a cubic BeSe(110)/cubic CdTe(110) junction was studied in r2SCAN+rVV10 with HSE06 band edges, where its valence band offset (film relative to the substrate) equals -0.776 eV and its conduction band offset (film relative to the substrate) equals 1.27 eV.
Within r2SCAN+rVV10 with HSE06 band edges, an orthorhombic CaCl2(010)/hexagonal MoTe2(0001) junction is found to have a valence band offset (film relative to the substrate) of -3.20 eV and a conduction band offset (film relative to the substrate) of 2.63 eV.
a rhombohedral BaTiF6(10-10)/rhombohedral Ga2O3(01-12) junction, coincidence cell 2 was studied in r2SCAN+rVV10 with HSE06 band edges, where its valence band offset (film relative to the substrate) equals -2.50 eV and its conduction band offset (film relative to the substrate) equals -0.500 eV.
I-42d ZnSnSb2(101) on P42/mnm SnO2(110), fit 2 was studied in r2SCAN+rVV10 with HSE06 band edges, where its valence band offset (film relative to the substrate) equals 3.37 eV and its conduction band offset (film relative to the substrate) equals 0.875 eV.
a rhombohedral MgAl2Se4(0001)/rhombohedral RbLaSe2(0001) junction was studied in r2SCAN+rVV10 with HSE06 band edges, where its valence band offset (film relative to the substrate) equals -2.06 eV and its conduction band offset (film relative to the substrate) equals -2.97 eV.
Within r2SCAN+rVV10 with HSE06 band edges, a cubic Si(110)/cubic GaAs(110) junction is found to have a valence band offset (film relative to the substrate) of -0.334 eV and a conduction band offset (film relative to the substrate) of -0.524 eV. As measured, the interface of Si with GaAs has a valence band offset of 0.05 eV (in size, (110) face, amorphous Si on GaAs(110), photoemission) and a conduction band offset of 0.19 eV (GaAs's edge is the higher, (110) face, amorphous Si on GaAs(110), photoemission).
Within r2SCAN+rVV10 with HSE06 band edges, a 1:2 ordered perovskite Ba3MgNb2O9(0001)/trigonal MgAl2C2(0001) junction is found to have a valence band offset (film relative to the substrate) of -3.63 eV and a conduction band offset (film relative to the substrate) of -1.90 eV.
Within r2SCAN+rVV10 with HSE06 band edges, a cubic K2O(110)/tetragonal AlGaAs2(100) [zincblende (110)] junction, coincidence cell 3 is found to have a valence band offset (film relative to the substrate) of -0.963 eV and a conduction band offset (film relative to the substrate) of 0.502 eV.
a rhombohedral NaScO2(0001)/tetragonal CuGaSe2(101) junction was studied in r2SCAN+rVV10 with HSE06 band edges, where its valence band offset (film relative to the substrate) equals 0.563 eV and its conduction band offset (film relative to the substrate) equals 4.99 eV.
a monoclinic SrBi2O4(100)/cubic BaSnO3(110) junction was studied in r2SCAN+rVV10 with HSE06 band edges, where its valence band offset (film relative to the substrate) equals 1.78 eV and its conduction band offset (film relative to the substrate) equals 2.73 eV.
Within r2SCAN+rVV10 with HSE06 band edges, an orthorhombic GdAlO3(100)/tetragonal CuGaS2(110) junction (remark: 4f levels left out) is found to have a valence band offset (film relative to the substrate) of -2.89 eV and a conduction band offset (film relative to the substrate) of 1.76 eV.
Within r2SCAN+rVV10 with HSE06 band edges, a C-type Gd2O3(110)/trigonal Si3N4(10-10) junction (remark: 4f levels left out) is found to have a valence band offset (film relative to the substrate) of -1.76 eV and a conduction band offset (film relative to the substrate) of -2.51 eV.
a cubic KCl(100)/zinc-blende ZnTe(100) junction was studied in r2SCAN+rVV10 with HSE06 band edges, where its valence band offset (film relative to the substrate) equals -3.28 eV and its conduction band offset (film relative to the substrate) equals 1.28 eV.
Within r2SCAN+rVV10 with HSE06 band edges, an orthorhombic ZnSiN2(010)/monoclinic TaON(100) junction is found to have a valence band offset (film relative to the substrate) of -0.349 eV and a conduction band offset (film relative to the substrate) of 1.45 eV.
a TiO2(101) (I41/amd)/antifluorite Na2O(111) junction was studied in r2SCAN+rVV10 with HSE06 band edges, where its valence band offset (film relative to the substrate) equals -1.73 eV and its conduction band offset (film relative to the substrate) equals -1.73 eV.
a tetragonal SnO2(100)/orthorhombic LaScO3(001) junction, coincidence cell 2 was studied in r2SCAN+rVV10 with HSE06 band edges, where its valence band offset (film relative to the substrate) equals 0.0233 eV and its conduction band offset (film relative to the substrate) equals -2.96 eV.